crystal	symmetry	case	method	result
full-Heusler TiPd$_2$Sn	-	-	DFT-PBEsol	lowest zone-centre optic mode frequency (negative when imaginary) 89.21 cm⁻¹
AgIn$_2$AsS$_2$	I$\bar{4}$m2, No. 119	at 2 GPa	hybrid DFT (HSE06)	lowest zone-centre optic mode frequency (negative when imaginary) 39.35 cm⁻¹
Co2N	Pnnm	+3.6% shear strain between [001] and [100]	hybrid DFT (HSE06)	lowest zone-centre optic mode frequency (negative when imaginary) 150.8 cm⁻¹
YNiGe$_2$	R$\bar{3}$m, No. 166	-	PET-OMat-S (machine-learned potential)	lowest zone-centre optic mode frequency (negative when imaginary) 141.0 cm⁻¹
Cs2KCuF6	Fm-3m	-2.4% biaxial strain in the (111) plane, other dimensions held	DFT (r2SCAN)	lowest zone-centre optic mode frequency (negative when imaginary) 72.84 cm⁻¹
ordered AuMg$_{0.5}$Zn$_{0.5}$	P4/mmm, No. 123	constrained to the Au$_2$AgZn lattice	SOGGA	lowest zone-centre optic mode frequency (negative when imaginary) 63.59 cm⁻¹
Y$_2$Co$_4$AlGa$_3$	Amm2, No. 38	-	DFT (r2SCAN)	lowest zone-centre optic mode frequency (negative when imaginary) 60.26 cm⁻¹
TiRu$_2$RhAl$_2$	Cmmm, No. 65	-	DFT (r2SCAN)	lowest zone-centre optic mode frequency (negative when imaginary) 136.3 cm⁻¹
Al3As2Sb	I-4m2	at 6 GPa	DFT (r2SCAN)	lowest zone-centre optic mode frequency (negative when imaginary) 67.58 cm⁻¹; lattice thermal conductivity (κ$_{xx}$ + κ$_{yy}$ + κ$_{zz}$)/3 at 300 K 41.53 W/m-K; κ$_L$ perpendicular to c at 300 K 46.80 W/m-K; mean phonon thermal conductivity κ$_{ph}$ at 300 K, excluding phonon-isotope scattering 42.12 W/m-K
Ga$_3$Al$_2$AsSb$_4$	Imm2, No. 44	-	DFT (r2SCAN)	lowest zone-centre optic mode frequency (negative when imaginary) 48.78 cm⁻¹
γ-SrRh$_2$As$_2$	-	+3.6% uniaxial deformation along [001], cell otherwise fixed	CHGNet 0.3.0 (machine-learned potential)	lowest zone-centre optic mode frequency (negative when imaginary) 53.19 cm⁻¹
MgHg2Zn3Se6	P3m1	-	DFT-PBEsol	lowest zone-centre optic mode frequency (negative when imaginary) 18.19 cm⁻¹
I-Cu$_2$WS$_4$	-	-	rVV10	lowest zone-centre optic mode frequency (negative when imaginary) 88.51 cm⁻¹
NaAg$_2$ScCl$_6$	R$\bar{3}$, No. 148	+2% uniaxial deformation along [1$\bar{1}$00], cell otherwise fixed	DFT (r2SCAN)	lowest zone-centre optic mode frequency (negative when imaginary) 31.80 cm⁻¹; relative permittivity ε$_r$ (electronic contribution, averaged over directions) 3.398; mean long-wavelength refractive index 1.843
RbK2ReO4	I-4	at 5 GPa	DFT-PBEsol	lowest zone-centre optic mode frequency (negative when imaginary) 101.2 cm⁻¹; relative permittivity ε$_r$ (electronic contribution, averaged over directions) 3.391; mean long-wavelength refractive index 1.842; birefringence Δn (n$_e$ − n$_o$) -0.113
EuC$_2$	I4/mmm, No. 139	-	PET-OMat-S (machine-learned potential)	lowest zone-centre optic mode frequency (negative when imaginary) 236.8 cm⁻¹